VSe [Cmcm]; GGA-PBEsol; largest spin moment on one atom: 1.955 μB
MnAlO₃ [P1̄]; GGA-PBE; largest spin moment on one atom: 3.529 μB